Simulation summary

[HSE06 ΔSCF on r2SCAN+rVV10 geometries] pristine Cu₂O (111) facet, surface Cu atom (bonded to O, and to N of the adsorbate; 0.3 Å below the adsorbate-free surface's top heavy atom) beside intact adsorbed SiMe3(NMe2), θ = 0.81 nm⁻² (remark: its lab check passed, but had no case like this; another termination may be more stable; the surface is metastable, as it has a lower form; less sure for a transition metal in a compound): XPS chemical shift of Cu 2p3/2 from the substrate component = 0.35 eV